Calculated properties

PtSSe-on-PtSe2 bilayer with the PtSSe layer ordered S-Pt-Se upward, in the intermediate stacking midway between AbC AcB and AbC BaC, sites lettered from the bottom, anions in capitals, strained to a common lattice
functional: HSE06-D3(BJ) on r²SCAN+rVV10 geometries
remark: not checked against measurements
dipole potential step (upper vacuum relative to lower vacuum): 640.6 mV

gas-phase Co(acac)2 + HI → Co(acac)I + Hacac, Hacac: acetylacetone (enol), acac: acetylacetonate
functional: transition-state theory with Eckart tunneling on PW6B95-D3(BJ)//ωB97X-D3(BJ)
remark: the same calculation in ωB97M-V missed its lab check on rates; overstated, as the saddle lies below the reactants
log10(k_∞/cm³ molecule⁻¹ s⁻¹) at 100 °C: -13.3
log10(k_∞/cm³ molecule⁻¹ s⁻¹) at 200 °C: -13.3
log10(k_∞/cm³ molecule⁻¹ s⁻¹) at 300 °C: -13.3
log10(k_∞/cm³ molecule⁻¹ s⁻¹) at 400 °C: -13.3

a regular Si-Si bond with added O near the interface of Si4O5N2 on Si(001), 0.1 Å into the amorphous Si4O5N2 from interface 2
functional: TASK
remark: one site in one model; one charge is only metastable; the same calculation in HSE06 missed its lab check
defect level (+2/+1) above E_V of silicon: -0.14 eV

β-Si3N4, C_Si-Hf_Si associate, charge -1, spin 1/2, about Cs symmetry, nucleus: Si with 4 N at 1.73 to 1.78 Å, 2.89 Å from the atom with the most spin, mean of 2 alike
functional: r²SCAN on HSE06 geometries
remark: the isotropic part lacks core polarization
A_iso(²⁹Si): -46.3 MHz
anisotropic ²⁹Si hyperfine constant b (A∥ = a + 2b): -3.33 MHz

homogeneous gas reaction BBr3 + SiF2 → BBr2SiBrF2 (bond insertion)
functional: transition-state theory with Eckart tunneling on PBE0-D3(BJ)//ωB97X-D3(BJ)
remark: the same calculation in ωB97M-V missed its lab check on rates; may be far slower at low pressure
log10(k_∞/cm³ molecule⁻¹ s⁻¹) at 100 °C: -13.7
log10(k_∞/cm³ molecule⁻¹ s⁻¹) at 200 °C: -13.8
log10(k_∞/cm³ molecule⁻¹ s⁻¹) at 300 °C: -13.8
log10(k_∞/cm³ molecule⁻¹ s⁻¹) at 400 °C: -13.8

the aqueous equilibrium [Ir(H2O)6]³⁺ + C3H3N2⁻ ⇌ [Ir(C3H4N2)(OH)(H2O)4]²⁺ + H2O, ligand, in any protonation state: imidazole
functional: LC-ωPBE-D3(BJ)/SMD//B3LYP-D4 with no outer waters
remark: the same calculation in ωB97M-V/SMD missed its lab check; the method's mean absolute error on like measurements is 10.4 log units
log10 of the stability constant at 25 °C: 36.6

bare Pd(111), ordered monolayer of the phosphonic acid C6H7O3P (R-PO(OH)2 → RPO3H* + ½ H2, R = phenyl), 5.09 molecules per nm², 2 per cell
functional: r²SCAN+rVV10 on rev-vdW-DF2 geometries
remark: not checked against measurements; r2SCAN+rVV10's magnetism here may be an artefact; without spin, though the layer may be magnetic
SAM formation energy per molecule vs the unfunctionalized surface and gas-phase precursor (negative if exothermic): -1.52 eV

ZrSiO4 (space group I41/amd), Vac_Zr, net spin 2 μB at charge +2 and 1 μB at charge +1
functional: HISS + one-dimensional multiphonon theory with HSE06 coupling
remark: a real capture probably passes through an excited state; depends on where the coupling is taken; such values missed their lab check badly, and real capture can be far faster
direct multiphonon hole capture cross-section at room temperature, charge state +1: 3.2e-18 cm²

amorphous Ga-Zn-O with Ga:Zn = 1:5, O atom (bonded to 1 Ga and 3 Zn; 3.14 Å from the defect) at interstitial H (charge -1; as a hydroxyl; nearest metals Ga at 2.4 Å, Zn at 2.4 Å, Zn at 2.8 Å, Zn at 3.0 Å and Zn at 3.1 Å)
functional: r2SCAN meta-GGA
remark: such values missed their lab check; a learned potential made the glass; metals trap two of the electrons, and in HSE06 such forms are almost never as stable as charge +1; includes a lasting rearrangement of the glass
¹⁷O quadrupole coupling C_Q (eQV_zz/h): -0.91 MHz
η (EFG): 0.37

Al3InAs4 (space group P-43m), Pt_In, an ordered alloy
functional: DD-RSH-CAM
remark: spin-orbit coupling matters here, and is left out; less sure for a partly filled d or f shell; a charge may not be stable
(+2/+1) double donor level above the valence band: 0.00 eV
(+2/+1) double donor level below the conduction band: 2.26 eV
(-2/-3) triple acceptor level above the valence band: 2.20 eV
(-2/-3) triple acceptor level below the conduction band: 0.06 eV

(CH3)2NNH2* → N(CH3)2* + NH2* on Ir(111) precovered with 7.8 Cl atoms/nm², 1.03 nm² cell
functional: rev-vdW-DF2
remark: this method missed its lab check on clean surfaces' barriers; the barrier may be too high, as the path starts above the reactants' lowest state; the saddle has no imaginary mode on a rigid slab; the layer rearranges into a higher form than its reference, and a lower one may exist; the search may have missed a lower arrangement of the layer
activation energy from the adsorbed reactant: 1.53 eV
ΔE_a,app (covered − clean), with gas-phase reference states: 1.82 eV

Ge substituting for W in amorphous W36Si14N50, mean over sites
functional: PBEsol on r²SCAN geometries
remark: not checked against measurements; a learned potential made the glass; some hops end in hardly any well; the glass settled further at some sites; sites were chosen for an easy hop of the host's atom
migration barrier into a neighboring W vacancy: 0.65 eV

scandium-doped Hf0.25Zr0.75O2 in the polar Pca2_1 phase, Sc on 6.25% of cation sites with compensating V_O on 1.56% of O sites, stress-free, one quasi-random Zr23Hf7Sc2O63 cell, uniform polarization reversal with the polar and spacer layers swapping roles
functional: DFT-LDA
remark: not checked against measurements
energy barrier for polarization reversal: 37.5 meV per formula unit
ΔE between final and initial polarization states, E_final − E_initial, with dopants kept on their original sites: 14.6 meV per formula unit
ferroelectric polarization P_s along c, half of the total reversal 2P_s: 52.1 μC/cm²

bare tetragonal SrTiO3(001), SrO-ended, ordered monolayer of the phosphonic acid C8H19O3P (R-PO(OH)2 → RPO3H* + H*, R = octyl, H* on a surface anion), 2.2 molecules per nm², 2 per cell
functional: optB88-vdW on rev-vdW-DF2 geometries
remark: not checked against measurements; protons moved, so the layer isn't quite the equation's product; includes a rearrangement of the surface
SAM formation energy per molecule vs the unfunctionalized surface and gas-phase precursor (negative if exothermic): -4.36 eV

silicon (100) surface in the 2×1 reconstruction with one iodine atom at each end of every dimer, etch step (*Si)2(*SiI)SiI + H2O(g) → (*Si)2(*SiI)Si(OH) + HI(g) (H2O replacing I), 1.18 nm² cell
functional: HSE06-D3(BJ)//r²SCAN+rVV10 with a CCSD(T) cluster correction
remark: r2SCAN+rVV10 missed its lab check on barriers; a higher saddle may lie on the way; includes the strain of a crowded layer
barrier height ΔE‡ above the adsorbed pre-reaction complex: 1.17 eV
E(TS) − E(separated reactants): 1.01 eV
E_a,rev (from adsorbed products): 1.27 eV
overall reaction barrier, taken as the greatest climb from any state to a later one on the energy profile including desorption: 1.17 eV

intermediate species in the vapor-phase ligand exchange of ScCl3 with In(CH3)3 producing Sc(CH3)Cl2 and In(CH3)2Cl, singlet, with both the old and the new bonds
functional: r²SCAN-D4//ωB97X-D3(BJ)
remark: not checked against measurements
ΔH(298 K) relative to separated reactants: -134.7 kJ mol⁻¹

hydrogen interstitial near the heterointerface of an amorphous La2O3 film on amorphous SiO2, 4.0 Å into the amorphous La2O3 from interface 1, bonded to 1 O at charge +2, bonded to 2 La at charge -1
functional: TASK
remark: one site in one model; shallow levels aren't counted; its depth differs with its charge
stable charge state at the VBM of amorphous La2O3: 1 e
stable charge q with the Fermi energy at the amorphous La2O3 conduction-band edge: -1 e

the reaction 1/2 [RuCl2(CO)3]2(g) + 3 [Al(CH3)2Cl]2(g) → RuAl2(s) + 4 Al(CH3)Cl2(g) + 3 CO(g) + 8 CH3(g)
functional: ωB97M-V with measured sublimation enthalpies and rev-vdW-DF2's formation energy of the solid
remark: this method missed its lab check
enthalpy change of the reaction at 298 K: 16.15 eV

A-type La2O3, Cu_La, net spin 2 μB at charge +2 and 1 μB at charge +1
functional: HISS
remark: it has rearranged away from the named sites; the same atoms are lower as another defect; such values missed their lab check
spectral width of the emission at T = 0 K (e⁻ capture, initial q = +2): 0.48 eV

gaseous Mn(CO)3, name: tricarbonylmanganese
functional: binary-encounter-Bethe (BEB) theory on G0W0 levels//ωB97X-D3(BJ)
remark: not checked against measurements
σ_ion (total, electron impact, 8 eV): 0.191 Å²
σ_ion (total, electron impact, 10 eV): 0.724 Å²
σ_ion (total, electron impact, 12 eV): 1.31 Å²
σ_ion (total, electron impact, 15 eV): 2.09 Å²
σ_ion (total, electron impact, 20 eV): 4.42 Å²
σ_ion (total, electron impact, 30 eV): 8.42 Å²

stibnite Sb2S3, K_i
functional: r²SCAN+rVV10
remark: this charge state isn't settled
nearest-neighbour distance d_NN of K (neighbour: S), charge -1: 2.84 Å

polar orthorhombic (Pca21) Hf0.5Zr0.5O2 with Y on 6.25% of the cation sites and Ta on 6.25% of the cation sites, clamped to the polar phase's (001) plane at 0% biaxial strain, in its own lowest orientation, one quasi-random Hf14Zr14Y2Ta2O64 cell
functional: r²SCAN+rVV10
effective coordination number of Ta: 6.6
average bond length of Ta: 2.046 Å
effective coordination number of O: 3.4
average bond length of O: 2.135 Å

ScAl (space group Pm-3m), interstitial B, most stable site, B next to 2 Al and 4 Sc
functional: r2SCAN meta-GGA
ħω_min of the three B normal modes (frozen host): 64 meV
energy quantum of the second-highest of the three localised boron vibrations with the host held fixed: 64 meV
highest vibrational mode energy ħω of B (host atoms fixed): 101 meV

gaseous PO2F, name: fluorodioxophosphorus
functional: binary-encounter-Bethe (BEB) theory on G0W0 levels//ωB97X-D3(BJ)
remark: this method missed its lab check
peak value of the total electron ionisation cross-section Q_ion: 6.34 Å²

sinoite (Si2N2O), Cu_Si, net spin 4 μB at charge +1 and 3 μB at charge 0
functional: HSE06 hybrid DFT
(+1/0) donor level above the valence band: 0.53 eV
(+1/0) donor level below the conduction band: 6.07 eV

OH-terminated amorphous HfO2 (6.7 OH nm⁻²), O atom (in C7H12HfNO; bonded to H and Hf, and to Hf of the surface) of the adsorbed product of the step O-Hf(C5H5)(NMe2)2* + H2O → O-Hf(C5H5)(NMe2)(OH)* + HNMe2 (earlier: HfCp(NMe2)3 binds at O-H and loses NMe2 as HNMe2), coverage 0.84 per nm²
functional: HSE06 ΔSCF on r²SCAN+rVV10 geometries
remark: its lab check passed, but had no case like this; one small patch, and a learned potential made the glass; the product may have lower forms
binding energy E_b of the oxygen 1s level with respect to the vacuum level of the surface without adsorbates (calibrated to one measured line): 536.36 eV
oxygen 1s core-electron binding energy shift (ΔCEBE) from the same level in the substrate: 2.01 eV

ZrHfO4 (space group Pc), Vac_O-Vac_O associate, on the O site with 2 Hf + 2 Zr neighbours at a mean 2.19 Å and the O site with 2 Hf + 2 Zr neighbours at a mean 2.19 Å, net spin 1 μB at charge +1 and 0 μB at charge 0, in a metastable form at charge +1
functional: r2SCAN meta-GGA
remark: such barriers missed their lab check, and real ones can be far lower
height of the crossing point above the initial-state minimum in the configuration coordinate diagram, electron capture at q = +1: 0.14 eV
Marcus activation energy for electron capture by the defect in charge state +1: 0.14 eV

one Si atom on free-standing monolayer 1H-MoS2 with two S vacancies, one in each face and as close as they can be, where it lands
functional: r²SCAN+rVV10
remark: bonds of the sheet break open
distance from the midplane of the sheet: 1.30 Å
partial charge on Si (Bader): 0.32 e
magnetic moment of Si inside the projector-augmented-wave sphere: 0.00 μB
minimum interatomic distance d_min between guest silicon and the sheet's molybdenum: 2.33 Å
maximum atomic displacement Δr_max within the membrane: 0.32 Å
net spin magnetic moment μ_s: 0.00 μB

a-InGaZnO (In:Ga:Zn = 3:1:1), nearest metal to an H on metal at an O vacancy holding two H (charge 0)
functional: r2SCAN meta-GGA
remark: such values missed their lab check; a learned potential made the glass; some sites aren't minima in HSE06; some sites include a lasting rearrangement of the glass
arithmetic mean of the unsigned ⁶⁷Zn quadrupole couplings C_Q (eQV_zz/h) at 7 such zinc sites: 16.1 MHz
smallest absolute ⁶⁷Zn NQCC (C_Q) of 7 sites with Zn in that position: 9.6 MHz
largest absolute ⁶⁷Zn NQCC (C_Q) of 7 sites with Zn in that position: 21.6 MHz
1σ width of the distribution of zinc-67 quadrupolar coupling (C_Q) magnitudes over 7 Zn sites: 4.7 MHz

SiH3 adsorbed on Si-terminated tetragonal WSi2(112) precovered with 16.9 F per nm², 1.24 nm² cell
functional: rev-vdW-DF2
remark: this method missed its lab check on clean surfaces; the surface itself rearranges; the layer rearranges into a higher form than its reference, and a lower one may exist; the layer has a lower arrangement that the search missed; may include a further rebuilding of the surface
formation energy relative to SiH4(g) and H2(g): 0.37 eV

the reaction Ni(acac)2(g) → Ni(s) + 5/2 C2H4(g) + 4 CO(g) + CH4(g), acac: acetylacetonate
functional: optB88-vdW//rev-vdW-DF2
remark: this method missed its lab check, putting depositions too far uphill
reaction energy (electronic): 5.53 eV
reaction free energy at 200 °C with each gas at 1 bar: 0.07 eV
reaction free energy at 300 °C with each gas at 1 bar: -0.95 eV
reaction free energy at 400 °C with each gas at 1 bar: -1.95 eV

intermediate of the gas-phase ligand exchange Ni(CH2CHCH2)Cp + SiH2I2 → NiCpI + SiH2ICH2CHCH2, singlet, whose only reacting bonds are the old Ni-C and the new Ni-I
functional: ωB97X-D3(BJ)
Si-C internuclear distance for the bond formed in going from reactants to products: 2.74 Å
Mayer bond index of the Si-C bond that the reaction creates: 0.12